Calculated properties

inward migration of C at the ZrSi2(021) surface with Si termination, c shortest, b longest axis, 1.6 C nm⁻², surface minimum → subsurface minimum no more than 2.58 Å deep by BEEF-vdW + harmonic transition-state theory on rescaled rev-vdW-DF2 geometries and vibrations (remark: not checked against measurements) -> log10 of the rate constant in s⁻¹ (200 °C) -4.7, log10 of the rate constant in s⁻¹ (300 °C) -1.6, log10 of the rate constant in s⁻¹ (400 °C) 0.5
fluorinated α-Al2O3(0001), with 15.3 F per nm², ligand transfer F* + CH3COCl → Cl* + CH3COF, which hands Cl to a top Al atom (originally bonded to 3 O and 3 F), 1.37 nm² cell by r2SCAN+rVV10 -> zero-point correction to the adsorption energy before reaction 0.02 eV
α-cristobalite SiO2(101) surface with 2.4 trimethylsiloxy and 2.4 OH groups per nm², gain peak (mostly the antisymmetric deformation of CH3 bonded to Si) in the infrared difference spectrum (after less before, reacting groups only, field normal to the surface, 20 cm-1 line width) of the step O-H* + SiMe3(NMe2) → O-SiMe3* + HNMe2, 1.6 nm² supercell by r2SCAN+rVV10 (remark: not checked against measurements; one of several forms of this termination; the product may have lower forms) -> infrared intensity gained (per cell, as that of one line of the same height) 2.9 km/mol
luzonite-type Ga3AlAs4, titanium atom occupying a gallium lattice site, ordered phase of the alloy by DD-RSH-CAM (remark: this method missed its lab check on levels) -> zero phonon line (hole capture at charge -1) 1.28 eV, relaxation energy (hole capture at charge -1) 0.12 eV, mean phonon energy (hole capture at charge -1) 30 meV, lower bound on the Huang Rhys factor (hole capture at charge -1) 4.0, classical barrier to nonradiative capture (hole capture at charge -1) 2.79 eV, emission peak if radiative (hole capture at charge -1) 1.16 eV
reaction [Ru(OH)4(H2O)2] + NO3⁻ + H⁺ ⇌ [Ru(NO3)(OH)3(H2O)2] + H2O in aqueous solution, ligand, in any protonation state: nitrate by ωB97M-V/SMD//B3LYP-D4 with no outer waters and a literature proton hydration energy (remark: not checked against measurements, and ωB97M-V/SMD's mean absolute error on binding constants is 9.3 log units) -> log10 of the equilibrium constant at 25 °C 2.8, standard Gibbs energy of reaction at 25 °C -16.0 kJ/mol
C-type Y2O3, complex of a nitrogen atom occupying an oxygen lattice site and a vacant yttrium site, charge -3, spin 1/2, on the Y site with 6 O at a mean 2.28 Å, about C1 symmetry, nucleus: Y with 5 O at 2.12 to 2.40 Å and 1 N at 2.31 Å, 2.31 Å from the atom with the most spin by r2SCAN on HSE06 geometries (remark: the isotropic part lacks core polarization) -> isotropic ⁸⁹Y hyperfine coupling a -1.16 MHz, axial ⁸⁹Y hyperfine coupling b (A∥ = a + 2b) -2.03 MHz
additional C atom in a-TaN, single model, transition state limiting the easiest long-range path, neighbours N (1.37 Å), Ta (2.04 Å), Ta (2.26 Å), Ta (2.27 Å), ZPE not included by PBEsol on rescaled r2SCAN geometries (remark: not checked against measurements; a most stable site has a host atom moved to another place, and a lower one may have been missed; an unconverged hop may be higher; for H in metallic glasses such barriers are mostly above the measured ones; a learned potential made the glass) -> activation energy of diffusion 4.28 eV
vapor-phase conversion of WBr5 to W(N(CH3)2)Br4 by protonolysis with HN(CH3)2 (byproduct HBr) by ωB97M-V//ωB97X-D3(BJ) -> Eckart tunneling factor at the highest transition state (100 °C) 1.4, Eckart tunneling factor at the highest transition state (200 °C) 1.3, Eckart tunneling factor at the highest transition state (300 °C) 1.2, Eckart tunneling factor at the highest transition state (400 °C) 1.1
wet-etch step in which H3PO4 in water breaks the Sc-O bond of the Sc2O3 cluster model ScF2(H2O)-OSc(OH)2(H2O), 3 additional explicit waters, etchant concentration 1 mol/L, via initial coordination of the entering group to the metal by ωB97M-V/C-PCM//B3LYP-D4 (remark: this method missed its lab check; includes the metal's uptake of water; the metal may hold too few waters; forms with a further bridge, which can be much lower, were left out) -> Gibbs energy of the reactant complex relative to the separated reactants (25 °C) -123.6 kJ/mol, Gibbs energy of the first transition state relative to the separated reactants (Sc-O forms, 25 °C) -125.9 kJ/mol, Gibbs energy of the first intermediate relative to the separated reactants (with the bond whole and a new group other than water on the metal, 25 °C) -184.7 kJ/mol, Gibbs energy of the second intermediate relative to the separated reactants (with the bond whole and a new group other than water on the metal, 25 °C) -139.6 kJ/mol, Gibbs energy of the third transition state relative to the separated reactants (Sc-O breaks, 25 °C) -137.1 kJ/mol, Gibbs energy of the product complex relative to the separated reactants (25 °C) -137.6 kJ/mol
aqueous cleavage of the Si-O bond of Si(OH)3-OPO(OH)2 (a cluster model of phosphosilicate glass) by OH⁻ with N(CH3)4⁺, associative mechanism, 3 additional explicit waters, preformed etchant complex at 1 mol/L by r2SCAN-D4/SMD//B3LYP-D4 (remark: this method missed its lab check) -> Gibbs energy of the reactant complex relative to the separated reactants (25 °C) -105.3 kJ/mol, Gibbs energy of the first transition state relative to the separated reactants (Si-O forms and H transfer, 25 °C) -58.8 kJ/mol, Gibbs energy of the intermediate relative to the separated reactants (adduct, 25 °C) -61.8 kJ/mol, Gibbs energy of the second transition state relative to the separated reactants (Si-O breaks, 25 °C) -53.2 kJ/mol, Gibbs energy of the product complex relative to the separated reactants (25 °C) -104.6 kJ/mol
a 4-atom Nb cluster on Ti(0001), unreacted with the surface by RPBE (remark: the same calculation in r2SCAN+rVV10 missed its lab check; the slab's magnetism may be an artefact) -> energy of the heaped or upright form less the flat-lying form 1.38 eV
monoclinic ZrO2 (P2_1/c), complex of a magnesium atom occupying a zirconium lattice site and a tantalum atom occupying a zirconium lattice site, charge 0, spin 1/2, about C1 symmetry, nucleus: O with 1 Mg at 2.18 Å and 2 Zr at 2.20 to 2.26 Å, with the most spin by DD-PBE0 on HSE06 geometries (remark: this charge is never the stable one) -> isotropic ¹⁷O hyperfine coupling a -40.5 MHz, axial ¹⁷O hyperfine coupling b (A∥ = a + 2b) -125 MHz, quadrupole coupling eQVzz/h of ¹⁷O -14.8 MHz, net spin on the atom (in its Voronoi cell) 0.856 electrons
c-BN, vanadium atom occupying a boron lattice site, net magnetization 2 μB (q = 0), 3 μB (q = -1) by r²SCAN (remark: such values missed their lab check) -> emission width at 0 K (hole capture at charge -1) 0.50 eV
monoclinic HfO2 (P2_1/c), complex of a magnesium atom occupying a hafnium lattice site and copper at an interstitial site, defect charge of -1 by r²SCAN -> Bader charge of O (mean over 2 atoms 1.8 Å from the defect's centre) -1.33 e, Bader charge of O (one atom 1.9 Å from the defect's centre) -1.36 e, Bader charge of O (one atom 2.5 Å from the defect's centre) -1.34 e, Bader charge of O (mean over 2 atoms 2.8 Å from the defect's centre) -1.36 e, Bader charge of O (one atom 3.0 Å from the defect's centre) -1.31 e, Bader charge of O (one atom 3.1 Å from the defect's centre, the lower in value of 2 sorts there) -1.40 e
non-crystalline Ga2O3, reaction Ga-O + NH3 → Ga-NH2 + H-O of one molecule with one Ga-O bond, local geometry of one site picked for low-energy transition and final states: 1.79 Å bond from the attacked Ga (4 O ligands) to the leaving O (bound to 2 Ga, 103° apart) by PBE0-D3(BJ) on r2SCAN+rVV10 geometries (remark: the same calculation in r2SCAN+rVV10 missed its lab check on reaction energies; a learned potential made the glass; other bonds change too; the search is unsure in glasses with a metal; the attacked bond doesn't fully break; includes a lasting rearrangement of the glass) -> reaction energy (from the free gas and the empty glass, negative if favourable) -1.07 eV
elementary step CH3OH* → CH3O* + H* on CH2CHCH2-covered Ru(0001) with 2.9 preadsorbed CH2CHCH2 per nm², 1.02 nm² surface supercell by harmonic transition-state theory on RPBE//rev-vdW-DF2 -> log10 of the forward rate constant in s⁻¹ (200 °C) 2.9, log10 of the forward rate constant in s⁻¹ (300 °C) 4.3, log10 of the forward rate constant in s⁻¹ (400 °C) 5.3, log10 of the backward rate constant in s⁻¹ (300 °C, per site at unit coverages) 4.3